Simulation summary

Cu2CaP2 (space group I4/mmm), valence-band holes by r2SCAN with spin–orbit coupling (remark: The undoped crystal's own electrons and holes change the coefficient by 10 μV/K or more up to 10²¹ per cm³ at 300 K, up to 10²¹ at 600 K and up to 10²¹ at 900 K, and the second set's often at heavier doping and lower temperature too. Those values, of which some even have their sign reversed, hang on the overlap, and on giving electrons and holes the same relaxation time. r2SCAN can close a real gap) -> S (600 K, doping 1e+18 cm⁻³) -19 μV/K, S (600 K, doping 1e+19 cm⁻³) -19 μV/K, S (600 K, doping 1e+20 cm⁻³) -18 μV/K, S (600 K, doping 1e+21 cm⁻³) -3 μV/K
GaAgTeSe (space group Cc) by r2SCAN and r2SCAN+rVV10 -> refractive index for light polarized at θ = 61° from z and φ = 180° from x 2.970, refractive index nb (E ∥ b) 2.980, refractive index for light polarized at θ = 29° from z and φ = 0° from x 3.000
Al2BaTe4 (space group Cccm), electron carriers by r2SCAN with spin–orbit coupling -> S (300 K, doping 1e+18 cm⁻³) -352 μV/K, S (300 K, doping 1e+19 cm⁻³) -167 μV/K, S (300 K, doping 1e+20 cm⁻³) -50 μV/K
OsPS (space group P2_1/c), temperature: 600 K by r2SCAN meta-GGA -> 50% quantile of the κL-weighted phonon frequency distribution for a 100 nm grain size 111 cm⁻¹, 90% quantile of the κL-weighted phonon frequency distribution for a 100 nm grain size 199 cm⁻¹
quadruple perovskite Co4Cu3YO12 by r2SCAN+U -> per-axis rms displacement of Y atoms from equilibrium at 0 K 0.034 Å, per-axis rms displacement of Cu atoms from equilibrium at 0 K 0.034 Å, per-axis rms displacement of Co atoms from equilibrium at 0 K 0.032 Å, per-axis rms displacement of O atoms from equilibrium at 0 K 0.050 Å
FeInB2O6 (space group R-3), temperature: 600 K by r2SCAN+U -> force from third-order IFCs as % of that from second-order IFCs at classical thermal displacements 18, four-phonon percentage of the total scattering rate of heat-carrying phonons 7, off-diagonal contribution to lattice thermal conductivity in percent 7
Mn2PtSe6 (space group C2/m) by r2SCAN+rVV10 -> phonon band centre 167 cm⁻¹, Debye temperature θD from the average phonon frequency 320 K, maximum phonon gap width Δω_max 9 cm⁻¹, zero-point vibrational energy (ZPVE) 31.0 meV atom⁻¹, heat capacity per unit mass at constant volume and 298 K 0.271 J/(g K)
ErRbO2 (space group R-3m) by r2SCAN meta-GGA -> heat capacity per unit mass at constant volume and 298 K 0.305 J/(g K)
ordered CuIn0.5Al0.5S2 (space group I-42m), temperature: 300 K by r2SCAN meta-GGA -> lattice thermal conductivity along the a axis 7.1 W m-1 K-1, b-axis lattice thermal conductivity 7.1 W m-1 K-1, κ_lat (c axis) 6.0 W m-1 K-1
clinopyroxene ZnSiO3 (space group C2/c), O 1s photoelectron line by HSE06 hybrid DFT -> binding energy below the valence band edge 527.47 eV
ScGaAl2O6 (space group C2/c) by r2SCAN meta-GGA -> ε(0) 11.2
Tl2SrSe2O8 (space group R-3m), electron carriers by r2SCAN with spin–orbit coupling -> S (600 K, doping 1e+18 cm⁻³) -579 μV/K, S (600 K, doping 1e+19 cm⁻³) -382 μV/K, S (600 K, doping 1e+20 cm⁻³) -195 μV/K, S (600 K, doping 1e+21 cm⁻³) -83 μV/K
CdZn4Te4Se (space group Imm2) by HSE06 hybrid DFT -> high-frequency dielectric constant 7.09, real part of the refractive index 2.66, birefringence magnitude 0.015, below-bandgap Fresnel reflectance 0.206, electronic part of the polarisability (αel) 44.9 Å³ per formula unit
famatinite Cu3SbS4 (space group I-42m) by r2SCAN meta-GGA -> rms vibrational amplitude of copper in the c direction at 298 K 0.125 Å, Cu RMS displacement ⊥ c at 298 K 0.124 Å, rms vibrational amplitude of antimony in the c direction at 298 K 0.089 Å, Sb RMS displacement ⊥ c at 298 K 0.091 Å, rms vibrational amplitude of sulfur in the c direction at 298 K 0.099 Å, S RMS displacement ⊥ c at 298 K 0.100 Å
Mg2InPN4 (space group Pmn21) by r2SCAN meta-GGA (remark: signs depend on the cell's orientation) -> ionic Pockels coefficient r33 -1.22 pm/V, ionic Pockels coefficient r23 0.70 pm/V, ionic Pockels coefficient r42 0.42 pm/V, ionic Pockels coefficient r51 0.34 pm/V, ionic Pockels coefficient r13 0.64 pm/V
orthorhombic RuSrO3 by r2SCAN meta-GGA -> total magnetic moment per atom 0.40 μB/atom [measured: saturation moment per atom 0.28 μB (orthorhombic perovskite)]
BaS4O13 (space group C2/c), electron carriers by r2SCAN with spin–orbit coupling -> S (900 K, doping 1e+18 cm⁻³) -617 μV/K, S (900 K, doping 1e+19 cm⁻³) -419 μV/K, S (900 K, doping 1e+20 cm⁻³) -227 μV/K, S (900 K, doping 1e+21 cm⁻³) -66 μV/K
Pb2BO3Br (space group P321) by r2SCAN meta-GGA -> frequency of the strongest IR mode 1216 cm⁻¹, infrared intensity IIR of the strongest IR-active phonon 3121 km/mol, summed IR intensity ΣI_IR 5237 km/mol, maximum polar LO phonon wavenumber 1272 cm⁻¹
ZnCaSi2O6 clinopyroxene, temperature: 600 K by r2SCAN meta-GGA -> median heat-carrier MFP 4.3 nm, thermal-conductivity-weighted median phonon group velocity 3.5 km/s, median phonon scattering time for heat-carrying modes 1.4 ps
RhAuSe2 (space group R-3m) by r2SCAN meta-GGA -> frequency of the strongest IR mode 66 cm⁻¹, infrared intensity IIR of the strongest IR-active phonon 16.2 km/mol, summed IR intensity ΣI_IR 39.2 km/mol, maximum polar LO phonon wavenumber 286 cm⁻¹
HfZrGe2O8 (space group I-4m2), at 300 K by r2SCAN meta-GGA -> intragrain lattice thermal conductivity along a for a grain size of 100 nm 7.1 W m-1 K-1, b-axis lattice thermal conductivity of a single 100 nm grain 7.1 W m-1 K-1, lattice thermal conductivity along the c axis within a single 100 nm grain 7.8 W m-1 K-1
Mn4La2Ba2O11 (space group Cmmm) by r2SCAN+U -> mean on-site force constant Φii of Ba 105 N/m, mean on-site force constant Φii of La 166 N/m, mean on-site force constant Φii of Mn 310 N/m, mean on-site force constant Φii of O 148 N/m
Mo2Ba3O8 (space group C2) by r2SCAN+U -> hull distance 73 meV atom⁻¹, density 5.53 g/cm³
VCuO4 (space group Imma), electron carriers by HSE06 with spin–orbit coupling -> S (300 K, doping 1e+18 cm⁻³) -755 μV/K, S (300 K, doping 1e+19 cm⁻³) -557 μV/K, S (300 K, doping 1e+20 cm⁻³) -358 μV/K, S (300 K, doping 1e+21 cm⁻³) -158 μV/K
Ge (space group P4_32_12) by r2SCAN meta-GGA -> ε(0) 26.7 [measured: Ge (Fd-3m): static permittivity 16.3 (single crystal, 293 K, at 1 kHz)]
LaCaAsS (space group R3m) by r2SCAN meta-GGA (remark: signs depend on the cell's orientation) -> second-order non-linear optical coefficient d33 33.6 pm/V, second-order non-linear optical coefficient d22 23.3 pm/V, second-order non-linear optical coefficient d31 -8.33 pm/V
SrCaMgSbAs (space group Cmc21) by r2SCAN+rVV10 -> per-axis rms displacement of Sr atoms from equilibrium at 0 K 0.047 Å, per-axis rms displacement of Ca atoms from equilibrium at 0 K 0.054 Å, per-axis rms displacement of Mg atoms from equilibrium at 0 K 0.059 Å, per-axis rms displacement of Sb atoms from equilibrium at 0 K 0.039 Å, per-axis rms displacement of As atoms from equilibrium at 0 K 0.045 Å
SnHgS (space group P2_1/m) by HSE06 with spin–orbit coupling -> intrinsic conductivity normalised by the scattering time τ along the axis of highest σ at 300 K 35 ×10¹⁸ per Ω m s, intrinsic conductivity normalised by the scattering time τ along the axis of highest σ at 600 K 46 ×10¹⁸ per Ω m s, intrinsic conductivity normalised by the scattering time τ along the axis of highest σ at 900 K 62 ×10¹⁸ per Ω m s, undoped electrical conductivity over relaxation time along the second principal axis at 300 K 12 ×10¹⁸ per Ω m s, undoped electrical conductivity over relaxation time along the second principal axis at 600 K 14 ×10¹⁸ per Ω m s, undoped electrical conductivity over relaxation time along the second principal axis at 900 K 19 ×10¹⁸ per Ω m s
PdCs2As2 (space group Cmcm), valence-band holes by r2SCAN with spin–orbit coupling (remark: The undoped crystal's own electrons and holes change the coefficient by 10 μV/K or more up to 10¹⁹ per cm³ at 900 K, and the second set's often at heavier doping and lower temperature too. Those values hang on the gap, and on giving electrons and holes the same relaxation time. r2SCAN usually makes a gap too narrow. HSE06 gives these bands a gap of 1.40 eV) -> S (300 K, doping 1e+18 cm⁻³) 640 μV/K, S (300 K, doping 1e+19 cm⁻³) 442 μV/K, S (300 K, doping 1e+20 cm⁻³) 254 μV/K, S (300 K, doping 1e+21 cm⁻³) 101 μV/K
HgRbF5 (space group C2/m) by r2SCAN meta-GGA -> per-axis rms displacement of Rb atoms from equilibrium at 298 K 0.167 Å, per-axis rms displacement of Hg atoms from equilibrium at 298 K 0.140 Å, per-axis rms displacement of F atoms from equilibrium at 298 K 0.196 Å
Zr2Pd2InSb (space group I-42d), holes by r2SCAN with spin–orbit coupling (remark: The undoped crystal's own electrons and holes change the coefficient by 10 μV/K or more up to 10¹⁹ per cm³ at 600 K and up to 10²⁰ at 900 K, and the second set's often at heavier doping and lower temperature too. Those values, of which some even have their sign reversed, hang on the gap, and on giving electrons and holes the same relaxation time. HSE06 gives these bands a gap of 0.63 eV) -> S (900 K, doping 1e+18 cm⁻³) -145 μV/K, S (900 K, doping 1e+19 cm⁻³) -14 μV/K, S (900 K, doping 1e+20 cm⁻³) 329 μV/K, S (900 K, doping 1e+21 cm⁻³) 178 μV/K
BaInBF6 (space group P1) by r2SCAN meta-GGA -> Froehlich coupling parameter of the electron polaron 5.43, stabilisation energy of the electron polaron 199 meV, hole Fröhlich parameter αh 14.5, ⟨ħω_LO⟩ 34 meV